Calculated properties

| formula | case | theory | remark | substitutional titanium energy relative to the most stable titanium state there [eV] | ΔE(Ti_Mo–V_Mo) vs. the lowest-energy Ti configuration there [eV] |
|---|---|---|---|---|---|
| Ti diffusion along the coincidence interface of Mo(110) with Ti-terminated TiN(111) | 14:13 surface unit cells, twist angle 0.8°, in-plane strain in TiN of 0.2% and -2.7% | RPBE | the same calculation in r2SCAN missed its lab check; an idealized interface | 0.00 | 2.62 |